DFT results

Crystal & System & Theory & Remark & Result \\
\hline
combined attack of HF(aq) and H₃O⁺(aq) that cleaves the Si–N bond in silicon nitride modeled as the cluster Si(NH₂)₂(OH)-NH₂ & 3 additional explicit water molecules, 1 M preassociated etchant, alternative associative pathway, not the lowest path found & r²SCAN-D4/SMD//B3LYP-D4 & this method missed its lab check; ωB97M-V's Si-N barriers are far below those from measured etch rates & Gibbs energy of activation at 25 °C taken as the largest increase from the reactants or any preceding minimum 60.8 kJ mol⁻¹ \\
the aqueous cleavage of the Si-O bond of Si(OH)2F-OSiH3 (a cluster model of SiO2) by two HF & 3 further explicit waters, etchant at 1 mol/L, its parts already together, an alternative to the lowest path found, associative path & r²SCAN-D4/SMD//B3LYP-D4 & this method missed its lab check & Gibbs energy of activation at 25 °C taken as the largest increase from the reactants or any preceding minimum 43.3 kJ mol⁻¹ \\
aqueous-phase Ge-O bond scission by H₃PO₄ in the SiGe oxide model cluster GeF₃-OSiH₃ & explicit solvation by 3 further H2O, 1 mol dm⁻³ etchant, by an associative mechanism & PBE0-D3(BJ)/SMD//B3LYP-D4 & this method missed its lab check & Gibbs energy of activation at 25 °C taken as the largest increase from the reactants or any preceding minimum 48.1 kJ mol⁻¹; decadic logarithm of the Eyring–Polanyi rate per bond in s⁻¹ at 25 °C with etchant at 1 mol dm⁻³ 4.4 \\
aqueous Si–N cleavage of the Si(NH₂)F₂-NHSiH₃ cluster model of SiN_x with water as the reactant and H₃PO₄ as the promoter & associative alternative to the lowest reaction path identified, at 1 M etchant with 3 more explicit waters & ωB97M-V/C-PCM//B3LYP-D4 & this method missed its lab check; ωB97M-V's Si-N barriers are far below those from measured etch rates & Gibbs energy of activation at 25 °C taken as the largest increase from the reactants or any preceding minimum 59.1 kJ mol⁻¹ \\
H₃PO₄ attack on SiF₃-OB(OH)₃⁻, a cluster representing borosilicate glass, with Si–O bond breaking in aqueous medium & explicit solvation by 3 further H2O, 1 mol dm⁻³ etchant, by an associative mechanism & ωB97M-V/C-PCM//B3LYP-D4 & this method missed its lab check & Gibbs energy of activation at 25 °C taken as the largest increase from the reactants or any preceding minimum 38.8 kJ mol⁻¹; decadic logarithm of the Eyring–Polanyi rate per bond in s⁻¹ at 25 °C with etchant at 1 mol dm⁻³ 6.0 \\
Si-O cleavage by H₃PO₄(aq) in SiH(SiH₃)₂-OH (cluster model of Si) & direct reaction in 1 M etchant without forming an adduct, 3 extra explicit solvent waters & LC-ωPBE-D3(BJ)/SMD//B3LYP-D4 & this method missed its lab check & Gibbs energy of activation at 25 °C taken as the largest increase from the reactants or any preceding minimum 54.0 kJ mol⁻¹; decadic logarithm of the Eyring–Polanyi rate per bond in s⁻¹ at 25 °C with etchant at 1 mol dm⁻³ 3.3 \\
Si-O bond breaking (Sn silicate cluster: Si(OH)₃-OSn(OH)₃, etching species: HF₂⁻, solvent: water) & explicit solvation by 3 further H2O, 1 mol dm⁻³ etchant, by an associative mechanism & ωB97M-V/C-PCM//B3LYP-D4 & this method missed its lab check; the metal has fewer neighbors than in many solids, so may react far more easily than its film; the metal may hold too few waters; forms with a further bridge, which can be much lower, were left out & Gibbs energy of activation at 25 °C taken as the largest increase from the reactants or any preceding minimum 47.8 kJ mol⁻¹; decadic logarithm of the Eyring–Polanyi rate per bond in s⁻¹ at 25 °C with etchant at 1 mol dm⁻³ 4.4 \\
breaking of the silicon–silicon bond in Si(SiH₃)₂(OH)-SiH₃ (a molecular model of silicon) by the F⁻ anion with the NH₄⁺ cation in water & associative route in 1 M pre-associated etchant with 3 extra explicit solvent waters & r²SCAN-D4/SMD//B3LYP-D4 & this method missed its lab check & Gibbs energy of activation at 25 °C taken as the largest increase from the reactants or any preceding minimum 69.9 kJ mol⁻¹; log10 of the Eyring rate constant per bond (s⁻¹) at 25 °C and 1 M preassociated etchant 0.5 \\